formula & symmetry & case & theory & remark & result \\
\hline
orthorhombic SnInCuO$_4$ & Imma & neutral indium monovacancy (V$_{\mathrm{In}}$), 28-atom supercell, elemental reference states & DFT (LDA) & doubtful: it includes the strain energy of another functional's geometry & formation energy 4.73 eV \\
orthorhombic barium monosilicide & Cmcm & (100) surface, slab thickness = 9.9 Å & BLYP & - & work function 0.79 eV \\
tetragonal Al$_6$WTi & P4/mmm & hafnium incorporated on the titanium sublattice (Hf$_{\mathrm{Ti}}$), substitution level 1/4 & MACE-MPA-0 (machine-learned potential) & - & substitution energy 0.16 eV \\
trigonal Ge$_2$SiC & P3m1 & (11$\bar{2}$0) surface, slab thickness = 7.1 Å & DFT (LDA) & - & work function 4.54 eV \\
tetragonal Sn$_4$Pb$_4$S$_4$TeSe$_3$ & I4/mmm & - & DFT (LDA) & - & volume 26.0 Å³ per atom \\
rhombohedral chromium silicon tritelluride & R$\bar{3}$ & 2D form, 1-layer & rev-vdW-DF2 & - & ionization potential 5.13 eV \\
CaRuO3 & Pnma & (100) surface, 8.3 Å film & DFT-r2SCAN & - & work function 4.35 eV \\
CdZn3SO3 & Pm, monoclinic & Ag replacing Cd, biaxially strained by +1.5% in the ordered crystal's own (001) plane, 1 out of 4 & DFT-PBE & - & net spin moment of the cell 1 μB; largest spin moment on one atom 0.265 μB \\
tetragonal PbZnPdRu & P4mm & (110) surface, slab thickness = 4.6 Å & DFT-PBEsol & - & work function 4.25 eV \\
Hf2TiCN2 & I4/mmm & (001) surface, 6.9 Å film & DFT-PBE & - & calculated band gap 0.00 eV \\
tetragonal Co$_2$CaAs$_2$ & I4/mmm & copper incorporated on the cobalt sublattice (Cu$_{\mathrm{Co}}$), with 25% copper & DFT (LDA) & - & density of states within about 0.4 eV of the Fermi level 0.675 states/eV per atom; spin polarisation near the Fermi level -10.96 %; net spin moment of the cell 1.914 μB; largest spin moment on one atom 0.688 μB \\
rhombohedral CSi$_3$ & R3m & (11$\bar{2}$0) surface, slab thickness = 6.8 Å & DFT-PBE & - & work function 4.75 eV \\